Calculated properties

CaF2 in #225, La–H defect pair (La_Ca–H_i)
functional: r2SCAN
remark: the host may rearrange around La_Ca–H_i(-2); the host may rearrange around La_Ca(-1)
complex binding energy ((La_Ca–H_i)[2-] from La_Ca[1-] + H_i[1-], energy released on pairing): 0.17 eV

Sn2O3 in #148, S incorporated on the O sublattice, growth conditions most conducive to defect formation
functional: r2SCAN+rVV10 with HSE06 band edges
formation energy with the Fermi level at midgap: 0.57 eV

half-Heusler NbCoSb in #216, (111) surface plane, terminated by Nb over Co
functional: r2SCAN
work function: 4.15 eV

SbS2 in C2/m, (310) surface, ending in S over Sb
functional: r2SCAN+rVV10
γ_surf: 0.31 J m-2

PoO2 in #225, F incorporated on the O sublattice, growth conditions most conducive to defect formation
functional: r2SCAN with HSE06 band edges
formation energy E_f of the defect with charge +1 for a Fermi level at the top of the valence band: -1.84 eV
formation energy E_f of the defect with charge 0 for a Fermi level at the top of the valence band: 0.74 eV
formation energy E_f of the defect with charge -1 for a Fermi level at the top of the valence band: 3.63 eV

Sc3Co2Ge3 in Cmcm, (010) surface, ending in 2 Sc over 2 Ge
functional: r2SCAN
work function: 3.41 eV

BaZnTe2O7 in #40, Te vacancy, Wyck. 4b, frac. coords. 0.25 0.43 0.25
functional: DD-RSH-CAM
transition level ε(2+/1+) measured from the VBM: 0.59 eV
transition level ε(2+/1+) measured down from the CBM: 4.60 eV
transition level ε(1+/0) measured from the VBM: 2.69 eV
transition level ε(1+/0) measured down from the CBM: 2.50 eV

anti-Th3P4-type Tb4Bi3, (110) surface plane, terminated by half a layer of Tb over Bi
functional: r2SCAN+rVV10
average surface stress (f_xx + f_yy)/2 (positive in tension): 0.4 N/m

Te2O3F2 in #2, interstitial Te
functional: HSE06
transition level ε(0/1-) measured from the VBM: 3.49 eV
transition level ε(0/1-) measured down from the CBM: 1.17 eV
transition level ε(1-/2-) measured from the VBM: 3.70 eV
transition level ε(1-/2-) measured down from the CBM: 0.96 eV
transition level ε(2-/3-) measured from the VBM: 3.76 eV
transition level ε(2-/3-) measured down from the CBM: 0.89 eV

4H-SiC in P63mc, O on C's site next to interstitial O
functional: HSE06
metastable transition level ε(2+/1+) measured from the VBM: 1.94 eV
metastable transition level ε(2+/1+) measured down from the CBM: 1.20 eV

Li7NbO6 in #146, Cl incorporated on the O sublattice, Wyck. 9b, frac. coords. 0.05 0.35 0.93
functional: r2SCAN with HSE06 band edges
remark: The perfect crystal gains by a distortion that a defect or a carrier set off in another calculation, so it is probably unstable at 0 K, and these numbers are for the undistorted form
number of unpaired electrons in the +1 charge state: 0.00
number of unpaired electrons in the 0 charge state: 1

D024 ZrPt3 in P63/mmc, (0001) surface, ending in ZrPt3 over ZrPt3
functional: r2SCAN
work function: 4.96 eV